DFT results

Task: estimate the ωB97X-D3(BJ) result for the transition state of the gas-phase ligand exchange Cu(dmap)2 + BCl3 → Cu(dmap)Cl + BCl2OCH(CH2N(CH3)2)(CH3) (doublet path; dmap: 1-dimethylamino-2-propoxide).
Answer: B-O distance (forming bond) 1.36 Å and B-O Mayer bond order (forming bond) 1.33

Q: What does B3LYP-D4/C-PCM give for the third intermediate in the aqueous cleavage of the B-O bond of B(OH)2-OSi(OH)3 (a cluster model of borosilicate glass) by HF (1 further explicit water, etchant at 1 mol/L, associative path; at this point: adduct)?
A: The B-O distance (bond to the leaving group) is 1.661 Å, the B-F distance (new bond) is 1.405 Å and the angle between the new bond and the bond to the leaving group is 101 degrees.

Q: What does B3LYP-D4/C-PCM give for the first intermediate in the aqueous cleavage of the B-O bond of B(OH)2-OSi(OH)3 (a cluster model of borosilicate glass) by HF (2 further explicit waters, etchant at 1 mol/L, associative path; at this point: adduct)?
A: The B-O distance (bond to the leaving group) is 1.459 Å, the B-F distance (new bond) is 1.435 Å and the angle between the new bond and the bond to the leaving group is 108 degrees.

Task: estimate the B3LYP-D4/C-PCM result for the second intermediate in the aqueous cleavage of the B-O bond of B(OH)2-OSi(OH)3 (a cluster model of borosilicate glass) by HF2⁻ (6 further explicit waters, etchant at 1 mol/L, associative path; at this point: adduct).
Answer: B-O distance (bond to the leaving group) 1.620 Å, B-F distance (new bond) 1.417 Å and angle between the new bond and the bond to the leaving group 103 degrees

Task: estimate the B3LYP-D4/C-PCM result for the first transition state in the aqueous cleavage of the B-O bond of B(OH)2-OSi(OH)3 (a cluster model of borosilicate glass) by H3PO4 (1 further explicit water, etchant at 1 mol/L, associative path; at this point: B-O forms).
Answer: B-O distance (bond to the leaving group) 1.410 Å, magnitude of the imaginary frequency 177 cm-1, B-O distance (forming bond) 1.844 Å and angle between the forming bond and the bond to the leaving group 102 degrees

Task: estimate the ωB97X-D3(BJ) result for the protolytic elimination of CH4 from B(CH3)3 + CH3OH to form B(CH3)2(OCH3) in the gas phase.
Answer: B-O distance (new bond in the first product) 1.37 Å, B-O Mayer bond order (new bond in the first product) 1.35, Hirshfeld charge on the B in the first product 0.22 e, H-C distance (new bond in the second product) 1.10 Å and H-C Mayer bond order (new bond in the second product) 1.00